| Crystal | Symmetry | Case | Functional | Remark | a_iso(⁷³Ge) [MHz] | Anisotropic ⁷³Ge hyperfine coupling constant b (A∥ = a + 2b) [MHz] |
|---|---|---|---|---|---|---|
| zinc-blende SiGe | F-43m | interstitial B, an ordered alloy, charge 0, spin 1/2, about Cs symmetry, nucleus: Ge with 4 Si at 2.41 to 2.47 Å, 3.47 Å from the atom with the most spin | HSE06 | this charge is never the stable one; the isotropic part lacks core polarization | -23.1 | 0.72 |